1. CaPt2B2C [I4/mmm], neutral native Pt interstitial (Pt_i), 30-atom cell: DFT (PBEsol) DOS near E_F (about ±0.4 eV) 0.192 states/eV per atom
2. Y2MnGa3 [P63/mmc], Cu substituting for Mn, 25% Cu: r2SCAN+rVV10 DOS near E_F (about ±0.4 eV) 0.567 states/eV per atom, spin polarization ratio near the Fermi energy 1.63 %, total magnetization of the cell 9.467 μ_B, max. atomic spin moment m_s 3.766 μ_B
3. W3Mo3RuIr [R3]: r2SCAN+SOC DOS near E_F (about ±0.4 eV) 0.953 states/eV per atom
4. ScCu4ZnAl2 [P4/mmm], Cd atom occupying an Al lattice site (Cd_Al) (8-fold site), 1 in 8: r2SCAN+rVV10+SOC DOS near E_F (about ±0.4 eV) 0.347 states/eV per atom
5. IrPt2NiAl4 [Fmm2]: DFT (r2SCAN) DOS near E_F (about ±0.4 eV) 0.322 states/eV per atom
6. VCo2Pt [P4/mmm], Mn atom occupying a Co lattice site (Mn_Co), 1 in 16: DFT (PBEsol) (remark: doubtful) DOS near E_F (about ±0.4 eV) 0.906 states/eV per atom, spin polarization ratio near the Fermi energy -23.81 %, total magnetization of the cell 7.314 μ_B, max. atomic spin moment m_s 1.863 μ_B
7. RhCo4 [P-6m2]: r2SCAN+rVV10 DOS near E_F (about ±0.4 eV) 0.838 states/eV per atom, spin polarization ratio near the Fermi energy -58.26 %, max. atomic spin moment m_s 2.098 μ_B
8. Pd3Au4Cu [C2/m], neutral Cu vacancy, 32-atom cell: vdW-DF-cx (remark: doubtful: the average over energy may be far from the value at the Fermi level itself, and can even change the other way) DOS near E_F (about ±0.4 eV) 0.607 states/eV per atom
9. Zr5Zn [P4/mmm], In atom occupying a Zn lattice site (In_Zn), 25% In: DFT (PBEsol) DOS near E_F (about ±0.4 eV) 1.126 states/eV per atom
10. La2NiN2 [I4/mmm]: optB88-vdW DOS near E_F (about ±0.4 eV) 0.420 states/eV per atom
11. Bi2Te3-type indium(III) telluride [R-3m], Se atom occupying a Te lattice site (Se_Te) (6-fold site), 1 in 21: rVV10 DOS near E_F (about ±0.4 eV) 0.391 states/eV per atom
12. LiIrGa2 [Fm-3m], Sn atom occupying a Ga lattice site (Sn_Ga), 1 in 16: DFT (LDA) DOS near E_F (about ±0.4 eV) 0.409 states/eV per atom